Calculated properties

Q: What does DFT (PBEsol) give for Th2In (space group I4/mcm)?
A: The lowest zone-centre optic mode frequency (negative when imaginary) is 61.77 1/cm.

Task: estimate the PET-OMat-S (machine-learned potential) result for ZnGa2 (space group P4/mmm).
Answer: lowest zone-centre optic mode frequency (negative when imaginary) 20.13 1/cm

Task: estimate the DFT (PBE) result for LuBi2O4Cl (space group P4/mmm) (-1% biaxial strain parallel to (001)).
Answer: lowest zone-centre optic mode frequency (negative when imaginary) 55.36 1/cm and mean electronic dielectric constant ε∞ 5.421

Q: What does PET-OMat-S (machine-learned potential) give for ordered Zr0.5Ti0.5O2 (space group P-4m2) (pressurized to 5 GPa)?
A: The lowest zone-centre optic mode frequency (negative when imaginary) is -137.5 1/cm.

Q: What does r2SCAN meta-GGA give for a two-dimensional structure of ordered Hf0.5Zr0.5Se2?
A: The lowest zone-centre optic mode frequency (negative when imaginary) is 55.39 1/cm.

Q: What does MACE-MPA-0 (machine-learned potential) give for Fe2Co2Ni (space group R3m)?
A: The lowest zone-centre optic mode frequency (negative when imaginary) is 67.88 1/cm.

Q: What does SevenNet-l3i5+D3(BJ) (machine-learned potential) give for WMoS2Se2 (space group P3m1) (+2.4% biaxial strain in the (0001) plane)?
A: The lowest zone-centre optic mode frequency (negative when imaginary) is 16.55 1/cm.

Task: estimate the EAM (force field) result for TaFe2 (space group Fd-3m).
Answer: lowest zone-centre optic mode frequency (negative when imaginary) 129.4 1/cm